transition-state theory on rev-vdW-DF2//r2SCAN+rVV10 (no better than guessing on published processes) gives the initial uptake of MoCl5 after the inhibitor pyridine (100 Pa; a layer with a one-molecule gap in each cell wherever it stays) on bare Mo(110) vs. AlN(0001) with every outermost Al atom capped, NH2:NH3 = 3:1 (precursor gas at 10 Pa) (remark: this method missed its lab check on sticking probabilities; first steps on ideal surfaces, not a film's selectivity; the limits are for a further step that takes 1 s or no time; this approach missed its lab check on selectivity; uptake on AlN may be too low; uptake on Mo(110) may be too high) a lower limit of log10 of the uptake-rate ratio Mo(110)/AlN at 550 °C of 1.7 and a log10(uptake rate on Mo(110) / uptake rate on AlN) at 550 °C, upper limit of 4.7.